Calculated properties

| formula | symmetry | system | method | remark | result | lab value |
|---|---|---|---|---|---|---|
| Bi2S3Sb2Te3 | C2/m | - | MACE-MPA-0+D3(BJ) (machine-learned potential) | - | lowest zone-center optical phonon frequency (negative if imaginary) 40.25 cm⁻¹ | - |
| rosiaite (O6PbSb2) | - | (11-20)-oriented surface, 10.8 Å thick layer | PBE | - | electron affinity χ 4.9 eV | - |
| Br2Cl4CsRbSn | I-4m2 | - | HSE06 | doubtful: it includes the strain energy of another functional's geometry | energy relative to the composition-weighted average of CsRbSnBr6 and CsRbSnCl6 in their F-43m forms 3.208 meV per atom | - |
| (110)-oriented CoRuSi2 surface | P4/mmm | 8.2 Å thick layer | PBEsol | - | computed energy band gap 0.0 eV | - |
| Bi2K | I4_1/amd | - | PBEsol | - | cell volume per atom 35 Å³/atom | - |
| GeSi5N8 | I-4 | neutral Ge-on-Si antisite (site 2 of 2), 28-atom cell | PBE | - | computed largest eigenvalue gap in the neighborhood of the Fermi level 3.620 eV; computed energy of the lowest unoccupied state relative to the highest occupied state 3.620 eV | - |
| (100)-oriented HNaS surface | P2_1/m | 11.3 Å thick layer | PBEsol | - | surface energy γ 0.3 J/m² | - |
| AuCu3-type LaTl3 | - | cadmium atom occupying a thallium lattice site (Cd_Tl), substitution level 1/24 | PBEsol | - | DOS near EF (about ±0.4 eV) 0.444 states/eV per atom | - |
| Cd5S3Se2 | R3m | neutral missing sulfur atom (V_S) (site 2 of 3), 30-atom supercell, elemental reference states | MACE-MPA-0 (machine-learned potential) | - | defect formation enthalpy ΔHf 2.7 eV | - |
| CdO4Zn3 | P3m1 | aluminum atom occupying a zinc lattice site (Al_Zn) (site 1 of 6), Al doping level: 16.7% | r2SCAN | - | lattice parameter a 3.268 Å; mean dopant–neighbour distance over the 4 closest atoms 1.872 Å; change in average atomic volume -2.580 % | - |
| (110)-oriented cubic CdSe surface | F-43m | 4.3 Å thick layer | HSE06@PBE | - | computed minimum direct band gap 2.705 eV | bulk CdSe (sphalerite, F-43m): band gap 1.7 eV (300 K, direct) |
| (100)-oriented γ-N5P3 surface | - | 5.2 Å thick layer | LDA | - | surface energy γ 2.4 J/m² | - |
| AlGaInP3 | C222_1 | - | PBEsol | - | lattice parameter a 5.587 Å; unit cell dimension b 16.81 Å; c 5.589 Å | - |
| HfO8Ti2Zr | P422 | - | HSE06 | - | computed energy band gap 4.6 eV | - |
| (001)-oriented O4TiZr surface | P2/c | 7.7 Å thick layer | PBE | - | surface energy γ 0.9 J/m² | - |
| BN | P-6m2 | sheet, 3-layer | HSE06@PBE | - | VBM depth below vacuum 6.6 eV | - |